Simulation summary

A surface Al atom (bonded to F and 3 N; 1.7 Å below the adsorbate-free surface's top heavy atom; one of 3 alike) beside intact adsorbed ZnEt2 on AlN(0001) with 3/4 ML of F (1 ML = one per top-layer Al atom) (surface coverage 1.00 nm⁻²) was studied in r2SCAN+rVV10 (remark: the slab has an unscreened polarization field; at best metastable, as a reacted form is lower; a bond of the surface opens), where its interatomic distance between bonded Al and F atoms equals 1.66 Å, its shortest Al–N bond equals 1.89 Å and its d_max(Al–N) equals 1.92 Å.
a 3-layer stack of H-MoTe2 in AbA CaC AcA stacking (stacking order: bottom → top, anions: uppercase) was studied in rev-vdW-DF2 (remark: not checked against measurements; sensitive to the choice of valence shells), where its interlayer binding energy per van der Waals gap equals 23.36 meV/Å^2.
Within rev-vdW-DF2, Al(iPr-amd)(C2H5) adsorbed on Al/Cu-terminated θ-CuAl2(101) (iPr-amd: N,N'-diisopropylacetamidinate) (remark: this method missed its lab check) is found to have a formation energy ΔE_f with respect to solid aluminum and gaseous CH4, NH3 and H2 of 5.64 eV.
a w-ZnO(0001) parallel-plate capacitor (WSi2(110) plates, shorted, V = 0) (t = 8 cation planes, tetragonal WSi2 electrodes strained to the film, ideal abrupt interfaces, single-domain) was studied in PBEsol on r2SCAN+rVV10 geometries (remark: not checked against measurements; the electrode is strained by up to 5.8%; carriers spilled into the film in r2SCAN+rVV10, so barriers and fields reflect a pinned band edge, not the interface), where its electric field across the film thickness (negative when opposing the polarisation) equals 5.0 MV/cm.